With r2SCAN, we obtain for H trapped at a vacancy of Si in Ti3SiC2 (space group P63/mmc) (H next to 3 Ti) (remark: not checked against measurements) a binding energy of interstitial H to the vacancy (positive if they attract, without zero-point energy) of 1.23 eV and a binding energy of interstitial H to the vacancy (positive if they attract, with zero-point energy) of 1.15 eV.
Calculations on H bound to the W vacancy in tungsten disilicide (WSi2) (space group I4/mmm) (H coordinated by 1 Si) with r2SCAN+rVV10 on rescaled r2SCAN geometries (remark: not checked against measurements) yield a binding energy of interstitial H to the vacancy (positive if they attract, without zero-point energy) of 0.76 eV and a binding energy of interstitial H to the vacancy (positive if they attract, with zero-point energy from r2SCAN) of 0.80 eV.